Calculated properties

Formula, Symmetry, Case, Functional, Remark, Result
the gas-phase dissociative ionization e⁻ + AlH(AsH3) → AlH + AsH3⁺ + 2 e⁻, -, -, r2SCAN-D4//ωB97X-D3(BJ), not checked against measurements; the neutral has a lower form, thermochemical threshold Eth(0 K) 9.98 eV
bcc W(110)/Cl/bcc W(110) junction with 3.5 Cl atoms per nm², -, "listed from the bottom up, close-packed rows parallel", RPBE, the same calculation in r2SCAN missed its lab check; an idealized interface; a lower structure may exist, work of separation at the weakest cut 3.07 J/m²
rutile SnO2, P42/mnm, "V on Sn's site, charge +1", PBEsol (partly with r2SCAN force constants) + T-matrix, not checked against measurements; the defect's scattering is probably a little low; a weak resonance can come from the cell's size; the change in the bonds probably reaches beyond the atoms calculated, phonon frequency at the scattering resonance 1.8 THz
gaseous WSF3⁻, -, "singlet, anion of: trifluorosulfidotungsten", ωB97X-D3(BJ), -, W partial atomic charge (Hirshfeld) 0.28 e; S partial atomic charge (Hirshfeld) -0.45 e; minimum Hirshfeld charge on a single F atom -0.33 e; maximum Hirshfeld partial charge among the F atoms -0.25 e